1. clean Ru(0001) surface, reaction Ru(dmbd)(CO)3 → Ru(dmbd)(CO)3* (between the inhibitors; Ru(dmbd)(CO)3 = tricarbonyl(2,3-dimethylbutadiene)ruthenium) at a full inhibitor layer of aniline (bound by aniline → C6H6N* + ½ H2; 1.9 per nm²), simulation cell cross-section 1.57 nm²: rev-vdW-DF2//r²SCAN+rVV10 (remark: not checked against measurements; the top may be a constrained point on the way into the layer) energy of the transition state with respect to the separated reactants -0.26 eV, reaction barrier from the adsorbed state 0.45 eV
2. polar orthorhombic (Pca21) HfO2 with Ti on 6.25% of the cation sites, εxx = εyy = -1% referred to the polar phase's (111) plane, this phase's own lowest-energy orientation, one SQS realization, Hf30Ti2O64: r2SCAN (remark: not checked against measurements) smallest pseudocubic lattice constant 4.991 Å, middle pseudocubic lattice parameter 5.027 Å, longest edge of the pseudocubic cell 5.216 Å
3. SiMe3Cl adsorbed on bare Rh(111), coverage 1.01 per nm², intact: r²SCAN+rVV10 (remark: this method missed its lab check; at best metastable, as a reacted form is lower in r2SCAN+rVV10) ΔE_ads (negative means binding) -0.89 eV
4. alpha-cristobalite SiO2 (101) surface, single silanol coverage 4.9 /nm², reaction O-SiH3* + H2O + H2O → O-SiH2(OH)* + H2 + H2O (co-reactant's ligand exchange; following O-H* + SiH3(NiPr2) → O-SiH3* + HNiPr2; the grafted Si is bonded to one O of the surface), periodic surface cell, 1.63 nm²: transition-state theory on ωB97M-V//r²SCAN+rVV10 (remark: r2SCAN+rVV10 missed its lab check on barriers; a higher saddle may lie on the way) log10 of the surface reaction rate constant in s⁻¹, starting from the adsorbed state, at 100 °C -6.9, log10 of the surface reaction rate constant in s⁻¹, starting from the adsorbed state, at 200 °C -3.1, log10 of the surface reaction rate constant in s⁻¹, starting from the adsorbed state, at 300 °C -0.7, log10 of the surface reaction rate constant in s⁻¹, starting from the adsorbed state, at 400 °C 1.0
5. free-standing wz-AlN(11-20) (bulk space group P6_3mc, thickness of 16 cation layers), clean surface: r²SCAN+rVV10 (remark: not checked against measurements) effective co-ordination number of cation layer 1, counting inwards from each face and averaging the two 3.0, effective co-ordination number of cation layer 2, counting inwards from each face and averaging the two 4.0, effective co-ordination number of cation layer 3, counting inwards from each face and averaging the two 4.0, effective co-ordination number of cation layer 4, counting inwards from each face and averaging the two 4.0, effective co-ordination number of cation layer 5, counting inwards from each face and averaging the two 4.0, effective co-ordination number of cation layer 6, counting inwards from each face and averaging the two 4.0
6. InGaZnO4 [P2/m], vacancy of In next to interstitial H, Ga and Zn ordered in rows, charge -1, spin 1/2, on the In site with 6 O at a mean 2.19 Å, about Cs symmetry, nucleus: In with 6 O at 2.12 to 2.27 Å, 3.99 Å from the atom with the most spin, mean of 2 alike: r²SCAN on HSE06 geometries (remark: the isotropic part lacks core polarization) Fermi contact hyperfine parameter a of ¹¹⁵In -8.85 MHz, b(¹¹⁵In) (A∥ = a + 2b) 0.22 MHz
7. neutral loss of NH2 on electron ionization of gaseous HfF(NH2) (products: HfF⁺ + NH2 + 2 e⁻): CCSD(T)//ωB97X-D3(BJ) (remark: not checked against measurements; the spin-orbit correction may lower a closed shell slightly too much) Eth (thermochemical, 0 K) 11.66 eV
8. adsorbate layer of CH3O on CoSi2(111) with Si termination, cell cross-section 1.12 nm^2: rev-vdW-DF2 (remark: not checked against measurements; the surface itself rearranges; may be far too high, as forms that rebuild the surface were set aside) adsorbate formation energy, averaged over all adsorbates at 11.7/nm², with respect to CH4(g), H2O(g) and H2(g) 0.69 eV, adsorbate formation energy, averaged over all adsorbates at 12.6/nm², with respect to CH4(g), H2O(g) and H2(g) 0.92 eV
9. bare TiSi2 (C54) (001), reaction Hf(NMe2)4 → C8H23HfN4* + H* (by C-H scission; Hf(NMe2)4 = tetrakis(dimethylamido)hafnium) at a full inhibitor layer of aniline (bound by aniline → C6H6N* + H*; 4.5 per nm²), simulation cell cross-section 1.57 nm²: r²SCAN+rVV10 (remark: the inhibitors move aside, over an unknown barrier; the slab has a lower form) net Bader charge of the reacting Ti atom at the TS 1.39 e, net Bader charge of the reacting Si atom at the TS -0.56 e, net Bader charge of the reacting C atom at the TS 0.68 e, net Bader charge of the reacting H atom at the TS -0.37 e
10. threefold-coordinated Si atom with one dangling bond and three C neighbours, near the interface between SiO2 and 4H-SiC(1-100), 0.3 Å into the 4H-SiC from interface 2, total charge 0, reaction: Si• + H2 → Si-H + H: r2SCAN (remark: one path at one site in one model; the same calculation in HSE06 missed its lab check) initial-state energy relative to the isolated neutral dangling bond and gas-phase H2 0.12 eV, reaction energy referenced to isolated reactants, with the products fully separated 0.87 eV
11. Ir(cyclo[CH2CHCHCHCHCH])(MeCp) adsorbed on Ir(111): RPBE//rev-vdW-DF2 (remark: the same calculation in rev-vdW-DF2 missed its lab check) formation energy w.r.t. Ir(s) + CH4(g) + H2(g) 14.73 eV
12. bare (100) face of TiN, tricarbonyl(trimethylenemethane)ruthenium adsorbed on a full inhibitor layer of trichloro(propyl)silane (bound by Si(nPr)Cl3 → SiC3H7Cl2* + Cl*; 1.7 per nm²), simulation cell cross-section 1.78 nm²: transition-state theory on r²SCAN+rVV10 (remark: not checked against measurements; with estimated vibrations) molecular desorption activation energy from the local Arrhenius slope at 250 °C 1.16 eV, log10 A (s⁻¹), molecular desorption, 250 °C 19.3, common logarithm of k_des in s⁻¹ for the molecularly adsorbed species leaving intact at 150 °C 5.5, common logarithm of k_des in s⁻¹ for the molecularly adsorbed species leaving intact at 250 °C 8.2, common logarithm of k_des in s⁻¹ for the molecularly adsorbed species leaving intact at 350 °C 10.0
13. gaseous C5Me5, name: pentamethylcyclopentadienyl radical: ωB97M-V//ωB97X-D3(BJ) energy change on structural relaxation of the cation after vertical ionization -0.22 eV, energy of the optimised anion relative to the vertically formed anion -0.18 eV
14. reaction SiOCH(CH2N(CH3)2)(CH3)* → dmap* + Si* on Cu(111), dmap: 1-dimethylamino-2-propoxide: optB88-vdW//rev-vdW-DF2 (remark: the same calculation in rev-vdW-DF2 missed its lab check) barrier height from the adsorbed reactant to the transition state 1.13 eV
15. one nitrogen atom on defect-free free-standing hexagonal bilayer SiO2: RPBE-D3(0) on r²SCAN+rVV10 geometries (remark: r2SCAN+rVV10 missed the one such barrier measured; the atom probably desorbs more easily than it passes; a lower state that displaces an atom of the sheet isn't counted; partly strain, at r2SCAN+rVV10's lattice constant) barrier to pass through the sheet from its deepest site 0.49 eV
16. Si•(O₂Si) dangling bond near the Si(001)/SiO2 boundary in interface model 2, 0.9 Å into the amorphous SiO2 from interface 1, total charge 0, reaction: Si• + HCl → Si-Cl + H: RPBE (remark: one path at one site in one model; a route with other bond changes is lower; not checked against measurements) Ea (forward) 0.68 eV, reverse reaction barrier 0.30 eV
17. interstitial H in amorphous In-Ga-Zn oxide (In:Ga:Zn = 3:1:1), 168-atom sample no. 4: r²SCAN + transition-state theory (remark: a learned potential made the glass; the activation energy is too high, to judge by measurements) defect diffusivity at 100 °C in charge state +1, as log10(D in cm²/s) -18.5, defect diffusivity at 200 °C in charge state +1, as log10(D in cm²/s) -15.1, defect diffusivity at 300 °C in charge state +1, as log10(D in cm²/s) -12.8, defect diffusivity at 400 °C in charge state +1, as log10(D in cm²/s) -11.2
18. single gas-phase pair of neutral N and Tl atoms, lowest-energy electronic solution found, vs. two non-interacting atoms: scalar-relativistic r²SCAN (remark: not checked against measurements) interatomic potential at 0.5 Å 902.3 eV, interatomic potential at 0.6 Å 502.1 eV, interatomic potential at 0.7 Å 288.9 eV
19. reaction Ti(CH3)2Cp2(g) + 7/2 [AlCl3]2(g) + 17/2 H2(g) → Al3Ti(s) + 2 AlCp(g) + 2 Al(CH3)Cl2(g) + 17 HCl(g): rev-vdW-DF2 (remark: this method missed its lab check, putting depositions too far uphill) ΔEel for the reaction 22.75 eV, Gibbs free energy change at 200 °C for gaseous reactants and products each at 1 bar 16.41 eV, Gibbs free energy change at 300 °C for gaseous reactants and products each at 1 bar 15.14 eV, Gibbs free energy change at 400 °C for gaseous reactants and products each at 1 bar 13.89 eV
20. an isolated pair of neutral Al and Cd atoms, lowest electronic state found, classical scattering by the repulsive part of the potential, by centre-of-mass energy: scalar-relativistic LDA (remark: not checked against measurements) momentum-transfer cross section at 100 eV 3.70 Å², momentum-transfer cross section at 300 eV 2.27 Å², momentum-transfer cross section at 1000 eV 1.13 Å², momentum-transfer cross section at 3000 eV 0.541 Å²
21. interstitial H near the monoclinic HfO2(001)/amorphous SiO2 interface, 0.5 Å deep in the amorphous SiO2 measured from interface #1, number of bonds: 1 to O for charge +1 e, 2 to Hf for charge -1 e: HISS (remark: one site in one model; its depth differs with its charge; the same calculation in HSE06 missed its lab check) Et − EV (+1/-1, m-HfO2) 4.98 eV
22. bare Mo(110), Mo(CO)6 adsorbed on a full inhibitor layer of butyl(dimethylamino)dimethylsilane (bound by SiMe2(nBu)(NMe2) → SiC8H20N* + ½ H2; 2.0 per nm²), 1.54 nm² cell: transition-state theory on rev-vdW-DF2//r²SCAN+rVV10 (remark: not checked against measurements; with estimated vibrations) common logarithm of k_des in s⁻¹ for the molecularly adsorbed species leaving intact at 150 °C 12.9
23. gas-phase dissociative electron attachment e⁻ + Ir(OMe) → Ir + OCH3⁻: B2GP-PLYP-D3(BJ)//ωB97X-D3(BJ) (remark: not checked against measurements) Eth (thermochemical, 0 K) 1.36 eV
24. gas-phase reaction Ru(cyclo[CHCHCHCHN])(EtCp) + Si(OH)(NH2)3 → Ru(OSi(NH2)3)(EtCp) + cyclo[CHCHCHCHNH], second reactant: a molecular model of a silanol on nitride; surface modeled: silicon nitride: transition-state theory with Eckart tunneling on ωB97M-V//ωB97X-D3(BJ) (remark: not checked against measurements; another of the model's groups binds in the highest saddle, which may lie too low; part of the path wasn't followed, so the barrier may be higher) log10(k∞/k_coll) at 100 °C -17.4, log10(k∞/k_coll) at 200 °C -15.2, log10(k∞/k_coll) at 300 °C -13.8, log10(k∞/k_coll) at 400 °C -12.8